First-principles data

r2SCAN+D3(BJ)-ATM gives the (110) surface of HfTiNbPd [P4mm] (9.2 Å film) a surface energy of 2.27 J/m².
WC gives a (100) slab of VGe<sub>2</sub> [I4/mmm] (8.1 Å thick film) (remark: doubtful: it includes the strain energy of another functional's geometry) a surface energy of 1.95 J/m².